LiPtSb (space group F-43m), (110) face by RPBE => H adsorption energy (RPBE) 0.00 eV, adsorption energy of CO calculated with the RPBE functional -0.92 eV, E_ads(H) − E_ads(CO) (RPBE) 0.93 eV
CaPt₂Al₂ (space group I4/mmm), (103) face by RPBE => H adsorption energy (RPBE) -0.20 eV